Simulation summary

amorphous HfO2 on amorphous SiO2, Si atom (bonded to 4 O at 1.58 to 1.77 Å; 2.4 Å from the defect's centre; 5.3 Å into the amorphous SiO2 from the other interface) at interstitial H (charge +1; 5.7 Å into the amorphous SiO2 from the interface) in a stack / PBEsol ΔSCF on HSE06 geometries (remark: atoms' shifts narrowly missed their lab check; one small model of the interface; the frozen core made Si's shifts 12% too large in test molecules) / ΔBE (Si 2p, same atom, with defect minus without) 1.57 eV / initial-state Si 2p binding energy shift relative to the same atom in the defect-free structure 1.59 eV / final-state contribution to the Si 2p core-level shift relative to the same atom without the defect -0.02 eV
Si(110)–SiO2 interface, Si atom (bonded to 1 H at 1.48 Å, 1 O at 1.76 Å and 2 Si at 2.33 to 2.34 Å; bonded to the added H; 0.9 Å into the Si from the interface) at interstitial H (charge +1; 0.1 Å into the amorphous SiO2 from the interface) in a stack / r2SCAN ΔSCF on HSE06 geometries (remark: atoms' shifts narrowly missed their lab check; one small model of the interface; atoms move off their sites; the frozen core made Si's shifts 12% too large in test molecules) / Si 2p core-level shift relative to the mean binding energy inside defect-free Si 1.77 eV
Hf0.5Zr0.5O2/SiO2 on a (001)-oriented silicon substrate, Si atom (bonded to 4 O at 1.60 to 1.70 Å; 2.3 Å from the defect's centre; 2.4 Å into the amorphous SiO2 from the Si/SiO2 interface at the channel's lower face) at interstitial H (charge +1; 2.8 Å into the amorphous SiO2 from the SiO2/Hf0.5Zr0.5O2 interface nearest the channel's lower face) in a stack / HSE06 ΔSCF (remark: atoms' shifts narrowly missed their lab check; one small model of the interface; the frozen core made Si's shifts 12% too large in test molecules; includes this model's interface dipole) / Si 2p core-level shift relative to the mean binding energy inside defect-free Si 3.79 eV
Si(001)–HfO2 interface, Si atom (bonded to 1 O at 1.70 Å and 2 Si at 2.41 to 2.43 Å; 3.9 Å from the defect's centre; 0.3 Å into the Si from the interface) at an O vacancy with added H (charge +1; 1.7 Å into the amorphous HfO2 from the interface) in a stack / r2SCAN ΔSCF on HSE06 geometries (remark: atoms' shifts narrowly missed their lab check; one small model of the interface; atoms move off their sites; the passivant doesn't stay bonded at the defect; the frozen core made Si's shifts 12% too large in test molecules) / Si 2p core-level shift relative to the mean binding energy inside defect-free Si 1.26 eV
amorphous Al2O3 on amorphous SiO2, Si atom (bonded to 3 O at 1.63 to 1.65 Å and 1 Si at 2.50 Å; 1.2 Å from the defect's centre; 3.8 Å into the amorphous SiO2 from the interface) at an O vacancy (charge 0; 2.9 Å into the amorphous SiO2 from the interface) in a stack / HSE06 ΔSCF (remark: atoms' shifts narrowly missed their lab check; one small model of the interface; the frozen core made Si's shifts 12% too large in test molecules) / Si 2p chemical shift from the average binding energy in the bulk-like region of the amorphous SiO2 in the absence of the defect -0.57 eV
4H-SiC, pair made of magnesium substituting for silicon and a vacancy on the carbon sublattice, 4H polytype, charge -2, on the C site with 4 Si at 1.88 to 1.90 Å and the Si site with 4 C at 1.88 to 1.89 Å, atom: Si with 3 C at 1.90 to 1.93 Å, 1.9 Å from the defect / HSE06 ΔSCF on r2SCAN geometries (remark: such values missed their lab check; the frozen core may make Si's shifts 10 to 20% too large) / Si 2p core-level shift relative to the same site in the perfect crystal -2.05 eV / Si 2p XPS chemical shift vs. the mean of all silicon sites in the defect-free crystal -2.03 eV
Si(001)–Si4O5N2 interface, Si atom (bonded to 1 H at 1.50 Å and 3 Si at 2.36 to 2.43 Å; bonded to the added H; 0.8 Å into the Si from the interface) at an O vacancy with added H (charge +1; 0.1 Å into the Si from the interface) in a stack / r2SCAN ΔSCF on HSE06 geometries (remark: atoms' shifts narrowly missed their lab check; one small model of the interface; the frozen core made Si's shifts 12% too large in test molecules) / ΔBE (Si 2p, same atom, with defect minus without) -0.32 eV
HfO2/SiO2 on Si0.75Ge0.25(001) strained to Si, Si atom (bonded to 2 Si at 2.33 to 2.34 Å, 1 Al at 2.37 Å and 1 Ge at 2.44 Å; bonded to the added Al; 1.7 Å into the Si0.75Ge0.25 from the Si0.75Ge0.25/SiO2 interface at the channel's upper face) at a Si dangling bond (backed by one Ge, one O and one Si) with Al in place of the Si (charge 0; 0.7 Å into the Si0.75Ge0.25 from the Si0.75Ge0.25/SiO2 interface at the channel's upper face) in a stack / PBEsol ΔSCF on HSE06 geometries (remark: atoms' shifts narrowly missed their lab check; one small model of the interface; the alloy is an ordered stand-in; the frozen core made Si's shifts 12% too large in test molecules) / ΔBE (Si 2p, same atom, with defect minus without) -0.25 eV / initial-state Si 2p binding energy shift relative to the same atom in the defect-free structure -0.19 eV / final-state contribution to the Si 2p core-level shift relative to the same atom without the defect -0.06 eV
GaN(1-100)–SiO2 interface structure, Si atom (bonded to 3 O at 1.62 to 1.66 Å and 1 Si at 2.44 Å; 1.4 Å from the defect's centre; 5.7 Å into the amorphous SiO2 from the interface) at an O vacancy (charge 0; 5.5 Å into the amorphous SiO2 from the interface) in a stack / r2SCAN ΔSCF on HSE06 geometries (remark: atoms' shifts narrowly missed their lab check; one small model of the interface; the frozen core made Si's shifts 12% too large in test molecules) / ΔBE (Si 2p, same atom, with defect minus without) -0.57 eV
film of SiO2 on (001) Si0.75Ge0.25 fully strained to Si, Si atom (bonded to 1 O at 1.68 Å, 2 Si at 2.34 to 2.46 Å and 1 Ge at 2.44 Å; 1.4 Å from the defect's centre; 0.9 Å into the amorphous SiO2 from the interface) at an O vacancy (charge 0; 1.8 Å into the amorphous SiO2 from the interface) in a stack / r2SCAN ΔSCF on HSE06 geometries (remark: atoms' shifts narrowly missed their lab check; one small model of the interface; the alloy is an ordered stand-in; the frozen core made Si's shifts 12% too large in test molecules) / ΔBE (Si 2p, same atom, with defect minus without) -0.69 eV
SiO2 on 4H-SiC(1-100), Si atom (bonded to 4 O at 1.59 to 1.65 Å; 3.3 Å from the defect's centre; 2.0 Å into the amorphous SiO2 from the interface) at a Si dangling bond (backed by three C) (charge 0; spin moment 1 μB; 0.4 Å into the 4H-SiC from the interface) in a stack / HSE06 ΔSCF (remark: atoms' shifts narrowly missed their lab check; one small model of the interface; the mean of any spin-split line; the frozen core made Si's shifts 12% too large in test molecules; includes this model's interface dipole) / Si 2p XPS chemical shift from the mean binding energy in the defect-free 4H-SiC interior 1.95 eV
amorphous SiO2 between Pt(111) electrodes, Si atom (bonded to 2 O at 1.62 to 1.63 Å and 2 Pt at 2.29 to 2.33 Å; 2.1 Å into the amorphous SiO2 from the electrode's outer plane) in a stack / LAK ΔSCF on r2SCAN geometries (remark: atoms' shifts narrowly missed their lab check; one small model of the interface; the stack has a lower, rebuilt form; the shift's zero is unsure by a few tenths of an eV; the frozen core made Si's shifts 12% too large in test molecules) / Si 2p core-level shift with respect to the mean binding energy in a-SiO2 3–5.5 Å from the metal -1.82 eV
amorphous SiO2/monolayer MoS2 stack, Si atom (bonded to 4 O at 1.55 to 1.66 Å; 1.6 Å from the defect's centre; 2.4 Å into the amorphous SiO2 from the interface) at an O dangling bond (backed by one Si) (charge -1; 1.5 Å into the amorphous SiO2 from the interface) in a stack / HSE06 ΔSCF on HSE06+D3(BJ) geometries (remark: atoms' shifts narrowly missed their lab check; one small model of the interface; the frozen core made Si's shifts 12% too large in test molecules) / Si 2p chemical shift from the average binding energy in the bulk-like region of the amorphous SiO2 in the absence of the defect -2.24 eV
HfO2/SiO2 on a (001)-oriented silicon substrate, Si atom (bonded to 4 Si at 2.36 to 2.38 Å; 5.6 Å from the defect's centre; 1.7 Å into the Si from the Si/SiO2 interface at the channel's upper face) at interstitial H (charge 0; spin moment 1 μB; 1.4 Å into the amorphous SiO2 from the Si/SiO2 interface at the channel's upper face) in a stack / PBEsol ΔSCF on HSE06 geometries (remark: atoms' shifts narrowly missed their lab check; one small model of the interface; the mean of any spin-split line; the frozen core made Si's shifts 12% too large in test molecules) / Si 2p core-level shift relative to the mean binding energy inside defect-free Si -0.08 eV
pseudomorphic Si0.5Ge0.5 layer on the Si(001) substrate, Si atom (bonded to 2 Si at 2.35 to 2.61 Å and 2 Ge at 2.40 to 2.48 Å; 2.0 Å from the defect's centre; 4.6 Å into the Si0.5Ge0.5 from the interface) at a Si vacancy (charge -2; 3.5 Å into the Si0.5Ge0.5 from the interface) in a stack / PBEsol ΔSCF on HSE06 geometries (remark: atoms' shifts narrowly missed their lab check; one small model of the interface; the frozen core made Si's shifts 12% too large in test molecules) / Si 2p BE shift (reference: mean line position inside defect-free Si0.5Ge0.5) -0.58 eV / Si 2p initial-state shift with respect to the average binding energy in the interior of the Si0.5Ge0.5 without the defect -0.38 eV / ΔEB(Si 2p), final-state component, referred to the average line inside the Si0.5Ge0.5 in the defect-free structure -0.20 eV
rutile GeO2, pair made of fluorine substituting for oxygen and silicon substituting for germanium, charge +1, atom: Si with 5 O at 1.70 to 1.77 Å and 1 F at 2.10 Å, part of the defect / PBEsol ΔSCF on r2SCAN geometries (remark: such values missed their lab check; the frozen core may make Si's shifts 10 to 20% too large) / Si 2p core-level shift with respect to Si_Ge in the 0 charge state 0.45 eV